crystal	case	method	remark	total electron-impact ionization cross section at 70 eV [Å²]	total electron-impact ionization cross section at 100 eV [Å²]	total electron-impact ionization cross section at 200 eV [Å²]	total electron-impact ionization cross section at 500 eV [Å²]	total electron-impact ionization cross section at 1000 eV [Å²]
gaseous WH2Cl	name: chlorodihydridotungsten	binary-encounter-Bethe (BEB) theory on Hartree-Fock orbitals with an ωB97M-V threshold	not checked against measurements; Hartree-Fock's electronic state may differ from DFT's	9.15	8.74	6.78	3.92	2.36
gaseous AlMe2(tBu)	name: (tert-butyl)dimethylaluminium	binary-encounter-Bethe (BEB) theory on Hartree-Fock orbitals with an ωB97M-V threshold	not checked against measurements	20.0	19.3	15.0	8.63	5.19
gaseous SnFI3	name: fluorotriiodotin	binary-encounter-Bethe (BEB) theory on Hartree-Fock orbitals with an ωB97M-V threshold	not checked against measurements	18.1	16.8	12.6	7.04	4.20
gaseous (CH2SiH2)2	name: 1,3-disilacyclobutane	binary-encounter-Bethe (BEB) theory on Hartree-Fock orbitals with an ωB97M-V threshold	not checked against measurements	13.0	12.2	9.28	5.24	3.13
gaseous MoBr(CO)	name: bromo(carbonyl)molybdenum	binary-encounter-Bethe (BEB) theory on Hartree-Fock orbitals with an ωB97M-V threshold	not checked against measurements; Hartree-Fock's electronic state may differ from DFT's	11.9	11.5	9.02	5.30	3.21
gaseous GaMe2(OPh)	name: dimethyl(phenoxo)gallium	binary-encounter-Bethe (BEB) theory on Hartree-Fock orbitals with an ωB97M-V threshold	not checked against measurements	22.4	22.0	17.8	10.7	6.58
gaseous ZrS2	name: zirconium disulfide	binary-encounter-Bethe (BEB) theory on Hartree-Fock orbitals with an ωB97M-V threshold	not checked against measurements; Hartree-Fock's electronic state may differ from DFT's	13.7	12.6	9.27	5.15	3.05
gaseous MgCp(NCO)	name: (cyclopentadienyl)(isocyanato)magnesium	binary-encounter-Bethe (BEB) theory on Hartree-Fock orbitals with an ωB97M-V threshold	not checked against measurements	16.5	16.2	13.0	7.75	4.72